| crystal | symmetry | case | functional | remark | result |
|---|---|---|---|---|---|
| CoAu5InSn | Pm | - | hybrid DFT (HSE06) | - | theoretical band gap 0.0 eV |
| TiGeTe4 | - | nanosheet | DFT (PBEsol) | - | electron affinity 4.2 eV |
| tin zirconium chloride SnZrCl6 | R-3, no. 148 | Al incorporated on the Sn sublattice, 1/4 substitution | DFT-LDA | doubtful: it includes the strain energy of another functional's geometry | substitution energy -0.5 eV |
| Ti-V-Co-Al compound TiVCoAl | F-43m, no. 216 | (110) surface plane, film thickness 10.5 Å | DFT-LDA | - | work function 4.7 eV |
| VMo2TaS8 | Pmm2 | Bi substituting for Mo (site 2 of 2), 1 in 4 | r2SCAN+D3(BJ) | doubtful: the cells may be in different spin or electronic states, so their differences needn't come from the stated change | density of states within about 0.4 eV of the Fermi level 0.382 states/eV per atom |
| indium gold zirconium telluride InAuZrTe3 | Cmcm, no. 63 | (010) surface plane, film thickness 22.4 Å | SG4 | - | density of states within about 0.2 eV of the Fermi level 0.160 states/eV per atom |
| Ca2NiAgC | P4/mmm | - | TM | - | density of states within about 0.4 eV of the Fermi level 0.394 states/eV per atom |
| Ti-Cr-Zn compound Ti2CrZn | P4/mmm, no. 123 | - | vdW-DF2 | - | density of states within about 0.2 eV of the Fermi level 1.023 states/eV per atom; mean Fermi velocity 2.733 10⁵ m/s |
| Ga3Al2BAs6 | P1, no. 1 | Cd incorporated on the Al sublattice (site 1 of 2), 1/4 substitution | MS1 | doubtful: it includes the strain energy of another functional's geometry | substitution energy 1.8 eV |
| Ti6CuAl | P-6m2 | - | hybrid DFT (HSE06) | - | density of states within about 0.4 eV of the Fermi level 0.911 states/eV per atom |
| Hf3ZrC2N2 | C2/m, no. 12 | neutral C vacancy, 32-atom host supercell | DFT (r2SCAN) | - | density of states within about 0.4 eV of the Fermi level 0.236 states/eV per atom |
| W-Al compound WAl12 | Im-3, no. 204 | La incorporated on the W sublattice, 1/4 substitution | rev-vdW-DF2 | - | density of states within about 0.4 eV of the Fermi level 0.407 states/eV per atom |
| Ba-Ag-In compound Ba2Ag3In6 | P-62m, no. 189 | (10-10) surface plane, film thickness 22.3 Å | DFT (r2SCAN) | - | work function 3.0 eV |
| Mg-Sc-Zn compound Mg4ScZn5 | P4/mmm, no. 123 | - | DFT (PBEsol) | - | elastic constant C44 54.40 GPa; Poisson's ratio (Hill average) 0.281; longitudinal speed of sound in a polycrystal 4.750 km/s; transverse speed of sound in a polycrystal 2.622 km/s; elastic Debye temperature 336.2 K |
| Sn5SiGe6 | P1 | Pb substituting for Sn (next to 3 Ge and 1 Sn), 1 in 10 | DFT (r2SCAN) | - | substitution energy 0.5 eV |
| zirconium tungsten molybdenum nitride ZrW2MoN2 | P4mm, no. 99 | B incorporated on the N sublattice (next to 1 Mo and 5 W), doped with 25% boron | DFT (r2SCAN) | - | lattice constant a 3.059 Å; lattice constant c 8.466 Å; mean distance from the doped site to its 6 nearest neighbours 2.136 Å; change in volume per atom 2.340 % |
| hexagonal tungsten trioxide | P6/mmm, no. 191 | Hf incorporated on the W sublattice, doped with 11.1% hafnium | SOGGA | doubtful: the cells may be in different spin or electronic states, so their differences needn't come from the stated change | net spin moment of the cell 0.081 μB; largest spin moment on one atom 0.008 μB |
| Au5In6Sb4 | P1 | Cd substituting for In (site 5 of 6), 1 in 12 | DFT (PBEsol) | - | density of states within about 0.4 eV of the Fermi level 0.375 states/eV per atom |
| In3GaTeSe3 | Pmn2_1, no. 31 | neutral interstitial Ga, 32-atom host supercell | HSE06+D3(BJ) | - | theoretical widest gap near the Fermi level 1.124 eV; theoretical gap between filled and empty levels 0.000 eV |
| iridium rhodium phosphide Ir3RhP8 | P1, no. 1 | - | DFT (PBEsol) | - | energy of formation -0.8 eV per atom |
| Ba7Sb4O | C2/m, no. 12 | neutral Ba vacancy (site 4 of 4), 36-atom host supercell | hybrid DFT (HSE06) | - | theoretical widest gap near the Fermi level 0.971 eV; net spin moment of the cell 2 μB; largest spin moment on one atom 0.252 μB |
| Ca6Sn2NF | Fm-3m | - | hybrid DFT (HSE06) | - | theoretical band gap 0.6 eV |
| chalcopyrite zinc tin arsenide | I-42d, no. 122 | Au incorporated on the Sn sublattice, doped with 10% gold | DFT (r2SCAN) | - | lattice constant a 5.843 Å; lattice constant c 11.73 Å; mean distance from the doped site to its 4 nearest neighbours 2.511 Å; change in volume per atom -1.020 % |
| magnesium copper oxide Mg5CuO6 | C2/m, no. 12 | Ag incorporated on the Cu sublattice, 1/4 substitution | DFT (r2SCAN) | - | largest spin moment on one atom 0.673 μB |